Simulation summary

Formula	Symmetry	System	Functional	Remark	Result
adsorbate-free CoSi2(111) cut to expose an intact Si-Co-Si sandwich layer	-	Hf atom (bonded to 4 N, and to 3 Co of the surface) of intact adsorbed Hf(NMe2)4, at a coverage of 0.91/nm²	PBEsol ΔSCF on r²SCAN+rVV10 geometries	not checked against measurements; less sure for a transition metal in a compound	core-level Hf 4f7/2 binding-energy shift (relative to Hf bonded to 4 N in gaseous Hf(NMe2)4, after adding the adsorbate-free surface's work function) 0.87 eV
the gas-phase dissociative electron attachment e⁻ + GaBr2I → GaBr2⁻ + I	-	-	CCSD(T)//ωB97X-D3(BJ)	not checked against measurements	thermochemical threshold energy at 0 K -0.32 eV
gaseous Nb(NtBu)Cl⁻	-	quartet, anion of: (tert-butylimido)chloroniobium	ωB97X-D3(BJ)	a ground state's spin is unsure	Nb-N distance 1.802 Å; Nb-Cl distance 2.476 Å; Cl-Nb-N angle 156 degrees
gaseous Si(O)HMe⁺	-	doublet, cation of: hydrido(methyl)oxosilicon	ωB97X-D3(BJ)	the ion is at best metastable	Hirshfeld charge on the Si atom 0.82 e; Hirshfeld charge on the O atom -0.06 e; Hirshfeld charge on the lone H on the central Si 0.04 e; Hirshfeld charge on the methyl ligand 0.19 e; Hirshfeld spin population on the Si atom 0.05; Hirshfeld spin population on the O atom 0.88
O-modified Cl:Si0.5Ge0.5(100)-(2×1) (3.3 O adsorbed per nm², initially one Cl per dimer atom)	-	A = 1.23 nm² per surface cell	r²SCAN+rVV10	a rebuilt layer, which a real surface needn't reach; from a provisional projection; one random arrangement of the alloy	mean ICOHP of the intact back bonds to Ge, Si before the modification (surface Si bonded to 1 O of the added atoms) -5.40 eV; mean ICOHP of the intact back bonds to Ge, Si after the modification (surface Si bonded to 1 O of the added atoms) -5.61 eV
a free-standing (111) film of 5 cation layers cut from polar orthorhombic (Pca21) HfO2	-	polar axis c, with 1 NH3 taken up on each face per 45 Å² cell	PBEsol on r²SCAN+rVV10 geometries	not checked against measurements	energy of the crystal that it was cut from relative to the bulk monoclinic (P21/c) phase 60.0 meV per cation
alpha-quartz silicon dioxide	-	Si-site Hf paired with a vacant O site, μ_tot(q = 0) = 0 μB, μ_tot(q = -1) = 1 μB	DD-r²SCAN	the same atoms are lower as another defect; such barriers missed their lab check, and real ones can be far lower	Marcus capture barrier (electron capture at charge 0) 0.11 eV
gaseous Nb(OMe)3	-	name: trimethoxoniobium	ωB97X-D3(BJ)	-	zero-point energy 3.406 eV
gas-phase reaction Hf(MeCp)2Me(OMe) + H2O → Hf(MeCp)2(OH)(OMe) + CH4	-	-	r²SCAN-D4//PBE0-D3(BJ)	not checked against measurements; the barrier from the reactants' complex may be much higher	activation enthalpy at 298 K (one step, from separated reactants) 39.4 kJ/mol
amorphous Si3N4 with 4.3 NH2 and 4.3 NH per nm², carrying the product of N-H* + Mo(NMe2)4 → N-Mo(NMe2)3* + HNMe2	-	H2 adsorbed, lateral cell area 1.16 nm², under 10 Pa of gas	transition-state theory on ωB97M-V//r²SCAN+rVV10	not checked against measurements; one patch of a glass that a learned potential made; the reference surface relaxed to a lower form; the slab has a lower form	log10 of the equilibrium fractional coverage by the intact molecule, ignoring reactions (250 °C) -12.2
surface dissociation step IrH(CO)3* + * → Ir(CO)3* + H* on Al/Ir-terminated IrAl(110)	-	-	r²SCAN+rVV10//rev-vdW-DF2	this method puts whole depositions too far uphill	reaction energy (each species adsorbed separately) -0.64 eV
amorphous In-Ga oxide (In:Ga = 1:5)	-	O atom (neighbours Ga at 1.77 Å (which has 4 O), Ga at 1.80 Å (4 O); 2.2 Å from the defect) at an O vacancy (charge +2; the missing O was bonded to 1 In and 2 Ga; nearest metals Ga at 2.0 Å, In at 2.4 Å, Ga at 2.5 Å, Ga at 3.4 Å and Ga at 3.7 Å)	HSE06 ΔSCF on r²SCAN geometries	not checked against measurements; a learned potential made the glass; the structure isn't a minimum in HSE06; includes a lasting rearrangement of the glass; without the cell's charged background, about 0.2 eV higher per unit of positive charge	core-level O 1s binding-energy shift (relative to its element's mean in the defect-free film) -0.68 eV
hydroxylated α-Al2O3(0001), with 15.3 bridging OH per nm²	-	surface O atom (bonded to 2 Al, and to Al of the adsorbate; accepting an H bond from O; level with the adsorbate-free surface's top heavy atom) beside the adsorbed product of the step O-AlMe2* + H2O → O-AlMe(OH)* + CH4 (earlier: AlMe3 monomer binds at O-H and loses Me as CH4), coverage 0.73 per nm²	PBEsol ΔSCF on r²SCAN+rVV10 geometries	its lab check passed, but had no case like this; the product may have lower forms	core-level O 1s binding energy (from the vacuum level of the adsorbate-free surface, calibrated to one measured line) 533.99 eV; core-level O 1s binding-energy shift (relative to the substrate's own line) -0.35 eV
the reaction SiClCH2CHCH2* → CH2CHCH2* + SiCl* on Si-terminated PtSi(011) (axes b < a < c)	-	-	rev-vdW-DF2	not checked against measurements	reaction energy (each species adsorbed separately) 0.27 eV
BCl3 adsorbed on Co(0001)	-	-	optB88-vdW//rev-vdW-DF2	the same calculation in rev-vdW-DF2 missed its lab check on binding energies	harmonic free energy of adsorption at 10 Pa (200 °C) -0.03 eV; harmonic free energy of adsorption at 10 Pa (300 °C) 0.21 eV; harmonic free energy of adsorption at 10 Pa (400 °C) 0.45 eV
ordered Hf0.5Zr0.5O2	P21	Zr-site C, atomically ordered alloy	HSE06 hybrid DFT	-	distance from the C atom to its nearest neighbour, O (charge +4) 1.24 Å; displacement of the C atom from the lattice site (charge +4) 1.16 Å; distance from the C atom to its nearest neighbour, O (charge +2) 1.27 Å; displacement of the C atom from the lattice site (charge +2) 1.29 Å; distance from the C atom to its nearest neighbour, O (charge 0) 1.27 Å; displacement of the C atom from the lattice site (charge 0) 1.28 Å